compound & space group & theory & result \\
\hline
Hf3N4 & Pnma & r2SCAN meta-GGA & shortest Hf–N distance 2.08 Å \\
Rb2BaSnSb2 & Pmc21 & r2SCAN+rVV10 & shortest Sn–Sb distance 2.88 Å; shortest Ba–Sb distance 3.41 Å; shortest Rb–Sb distance 3.63 Å \\
C17H15ClO2S & P-1, no. 2 & r2SCAN+rVV10 & shortest C–H distance 1.08 Å; closest C–C contact distance 1.37 Å; shortest C–O distance 1.37 Å; shortest O–S distance 1.50 Å; shortest C–Cl distance 1.74 Å \\
Cr32N3 & P2/m, no. 10 & r2SCAN meta-GGA & shortest Cr–N distance 1.91 Å; closest Cr–Cr contact distance 2.44 Å \\
HfZrTiNi2Pd2As4 & Pm & r2SCAN meta-GGA & shortest Ni–As distance 2.34 Å; shortest Pd–As distance 2.47 Å; shortest Zr–As distance 2.60 Å; shortest Ti–As distance 2.64 Å; shortest Hf–As distance 2.72 Å \\
TaW4Ir5 & P4/mmm, no. 123 & r2SCAN meta-GGA & shortest W–Ir distance 2.72 Å; closest Ta–Ta contact distance 2.78 Å \\
C18H16N2O & P-1, no. 2 & r2SCAN+rVV10 & shortest C–H distance 1.08 Å; shortest C–O distance 1.23 Å; shortest C–N distance 1.33 Å; closest C–C contact distance 1.35 Å \\
La2Pd4Ga3Si & P-4m2, no. 115 & r2SCAN meta-GGA & shortest Pd–Ga distance 2.51 Å; shortest Pd–Si distance 2.51 Å; shortest La–Ga distance 3.29 Å \\
C15H16N4O2 & P-1 & r2SCAN+rVV10 & shortest H–O distance 0.97 Å; shortest C–H distance 1.08 Å; shortest C–N distance 1.31 Å \\
HfRh3Si2 & C2/m & r2SCAN meta-GGA & shortest Rh–Si distance 2.26 Å; shortest Hf–Rh distance 2.85 Å; shortest Hf–Si distance 2.90 Å \\
Na2CuCdF6 & P21/c & r2SCAN+U & shortest Cu–F distance 1.93 Å; shortest Cd–F distance 2.17 Å; shortest Na–F distance 2.25 Å \\
magnesium indium sulfide (MgIn2S4) & P4122, no. 91 & r2SCAN meta-GGA & shortest In–S distance 2.48 Å; shortest Mg–S distance 2.57 Å \\